HSE06//r²SCAN+rVV10 predicts that AlN(10$\bar{1}$0) with one F on each top Al and one H on each top N, after 3.2 N per nm² are each replaced by 3 F (0.93 nm² cell) (remark: a rebuilt layer, which a real surface needn't reach) has a shift of the vacuum level from the unmodified surface (against the potential deep in the slab) of 0.97 eV. PBEsol gives the band of the free N-H stretch of hydrogen-bonded NH2 bonded to Ga (one mode per cell) at the reacting site after the step N-H* + HfCl4 → N-HfCl3* + HCl on NH$_2$/H-terminated GaN(10$\bar{1}$0) (one NH$_2$ on each surface Ga, one H on each surface N) (1.0 nm² cell) (remark: the product may have lower forms) a harmonic wavenumber of 3431 cm-1. ωB97X-D3(BJ) predicts that the gas-phase reaction Ir(hfac)(CO)$_2$ + HI → IrH(hfac)I(CO)$_2$ (hfac: hexafluoroacetylacetonate) (remark: the path may end in a higher isomer of the product) has a Hirshfeld charge on the Ir in the product of 0.22 e. harmonic transition-state theory on r²SCAN+rVV10//rev-vdW-DF2 gives the reaction Al(N(CH3)2)(dmap)* → Al(N(CH3)2)* + dmap* on Al/Cu-terminated η2-CuAl(001) (axes b < c < a) (dmap: 1-dimethylamino-2-propoxide) (remark: the same calculation in rev-vdW-DF2 missed its lab check on barriers) a log10 of the forward rate constant in s⁻¹ (200 °C) of -8.2, a log10 of the forward rate constant in s⁻¹ (300 °C) of -4.3, a log10 of the forward rate constant in s⁻¹ (400 °C) of -1.5 and a log10 of the backward rate constant in s⁻¹ (300 °C, per site at unit coverages) of -0.1. r2SCAN gives the W_Ru-C_i pair in hexagonal Ru [P6$_3$/mmc, hexagonal] (96-site supercell, 2.07 Å apart, sharing 4 host neighbours, C beside 5 Ru) (remark: not checked against measurements) a binding energy (positive if they attract) of 0.144 eV. PBEsol on r²SCAN geometries gives an interstitial Pt impurity in hydrogenated silicon nitride dielectric (amorphous SiN:H, [H] = 20 at.%) (mean over cells' lowest sites) (remark: not checked against measurements; the glass is a bond-switching model; charge or spin leaves the guest in some cells) a transition level above valence band (0/-1) of 2.81 eV. rev-vdW-DF2 gives the reaction TiCpCl* → TiCl* + (Cp)* on Si/Ti-terminated Ti5Si3(0001) (remark: the saddle has no imaginary mode on a rigid slab; the program warned about an electronic state) a Ti-C distance in the transition state (breaking bond) of 2.70 Å, a net Bader charge on the adsorbate in the transition state of -0.76 e and a zero-point correction to the forward barrier of -0.01 eV. r²SCAN+rVV10 predicts that a free-standing (10-10) film of 6 cation layers cut from α (corundum, R-3c) Ga2O3 (indexed on a 5.0 × 5.0 × 13.4 Å cell, bare) (remark: not checked against measurements; it may have no barrier to the lower form; only metastable) has a surface energy (mean of both faces) of 2.00 J/m², an energy relative to the bulk β (C2/m) phase of 695.8 meV per cation, an energy above the lowest structure found for this film of 35 meV per cation and a magnitude of the difference between its faces' vacuum levels of 0.00 eV.